Calculated properties

normal Ge–Ge bond with one extra O near the interface of Ge(001) with nitrided GeO2, 1.1 angstroms inside the germanium from interface 2 by r2SCAN meta-GGA (remark: one site in one model; the defect moves or rebonds away from this site; not checked against measurements) => energy released on binding a free O atom, with the defect in charge state 0 both before and after 5.10 eV, energy required to remove O as a free atom with EF at the top of the Ge valence band 5.10 eV, binding energy Eb with respect to a free O atom (EF at Ge mid-gap, Eb > 0 if bound) 5.10 eV, E_bind (isolated O atom reference, EF = E_CBM(Ge), > 0 if bound) 5.10 eV
nitrogen-vacancy–oxygen complex near the interface of Si3N4-capped polar GaN, 1.4 Å from the Si3N4/Ga-face GaN(0001) interface (interface 1), on the GaN side by HSE06 hybrid DFT (remark: one site in one model; not checked against measurements) => energy released on binding a free O atom, with the defect in charge state +1 both before and after 7.79 eV, binding energy with respect to free atomic oxygen (positive if favorable) for a Fermi level at the GaN valence band edge 6.90 eV, Eb vs. free O atom (EF = Ev + Eg/2 in GaN, > 0 if bound) 7.79 eV
an As vacancy with added O near the interface of Al2O3 on As-terminated In0.5Ga0.5As(001), 1.1 Å into the In0.5Ga0.5As from interface 1, the upper As-terminated (001) face of In0.5Ga0.5As against Al2O3 by r2SCAN meta-GGA (remark: one site in one model; not checked against measurements) => energy released on binding a free O atom, with the defect in charge state +1 both before and after 6.45 eV, energy released on binding a free O atom, with the defect in charge state 0 both before and after 6.37 eV, binding energy with respect to free atomic oxygen (positive if favorable) for a Fermi level at the In0.5Ga0.5As valence band edge 6.45 eV, Eb vs. free O atom (EF = Ev + Eg/2 in In0.5Ga0.5As, > 0 if bound) 6.45 eV, O binding energy Eb (free-atom reference, positive if bound, EF at the In0.5Ga0.5As CBM) 6.45 eV
nitrogen vacancy with an added oxygen atom near the interface of Al2O3 deposited on GaN(0001), 1.5 Å from the Al2O3/Ga-face GaN(0001) interface (interface 1), on the GaN side by HSE06 hybrid DFT (remark: one site in one model; its depth differs with its charge; not checked against measurements) => energy released on binding a free O atom, with the defect in charge state -1 both before and after 6.82 eV
Si dangling bond (backed by three O) with added O near the interface of nitrided SiO2 on Si(001), 5.9 angstroms inside the SiO2 (amorphous) from interface 1 by HISS (remark: one site in one model; the site was built around H, so may be tight; a lower structure may be missing; the passivant also bonds to other atoms; not checked against measurements) => energy released on binding a free O atom, with the defect in charge state -1 both before and after 7.74 eV, energy required to remove O as a free atom with EF at the top of the Si valence band 5.12 eV, binding energy Eb with respect to a free O atom (EF at Si mid-gap, Eb > 0 if bound) 6.20 eV, E_bind (isolated O atom reference, EF = E_CBM(Si), > 0 if bound) 6.91 eV
interfacial N-vacancy–O complex in the coherently strained Al0.25Ga0.75N/GaN(0001) heterostructure, 1.0 Å into the Al0.25Ga0.75N from interface 1, the Ga face, (0001), of GaN against Al0.25Ga0.75N by r2SCAN meta-GGA (remark: one site in one model; not checked against measurements) => energy released on binding a free O atom, with the defect in charge state +1 both before and after 8.19 eV, binding energy with respect to free atomic oxygen (positive if favorable) for a Fermi level at the GaN valence band edge 8.19 eV, Eb vs. free O atom (EF = Ev + Eg/2 in GaN, > 0 if bound) 8.19 eV, O binding energy Eb (free-atom reference, positive if bound, EF at the GaN CBM) 8.19 eV